Formula	Space group	Case	Theory	Remark	Surface energy [J/m2]
intermetallic Rh₂AgSn₄(10-11) slab	R-3m	t_film = 7.3 Å	DFT-PBEsol	-	0.9
CaLa2Ir	R-3m	(11-20) surface, 6.2 Å film	optB88-vdW	doubtful: it includes the strain energy of another functional's geometry	1.0
rock salt lithium iodide(110) slab	-	t_film = 6.3 Å	MS-PBEl	-	0.2
intermetallic Ag₄Al(100) slab	I4/m	t_film = 9.5 Å	DFT-r2SCAN	-	1.2
lithium ruthenium tin oxide Li₂RuSnO₆	Pnn2	(100)-oriented surface, t_film = 9.8 Å	optPBE-vdW	doubtful: it includes the strain energy of another functional's geometry	0.8
TaMoN	Cm	(010) surface, 7.3 Å film	r2SCAN+D3(BJ)	-	3.3
thallous nitrite (TlNO₂)	P3₁21	(10-10)-oriented surface, t_film = 15.9 Å	MS1	doubtful: it includes the strain energy of another functional's geometry	0.1
intermetallic YScIr(001) slab	Pnma	t_film = 17.1 Å	vdW-DF3-opt2	doubtful: it includes the strain energy of another functional's geometry	1.3